Computed values

Au diffusion along the Σ11 [1-10] symmetric tilt boundary with a (113) boundary plane in fcc Cu | RPBE (remark: the same calculation in r2SCAN missed its lab check) | energy of the substitutional Au above the most stable state of Au there 0.00 eV | energy of the pair of substitutional Au and a vacancy on Cu sites above the most stable state of Au there 0.71 eV